Simulation summary

formula	symmetry	case	functional	E_vac − E_VBM [eV]
Sr5Al2As6	Pbam	(010) surface, ending in Sr over As, from the bulk band edges	DFT-HSE06	1.99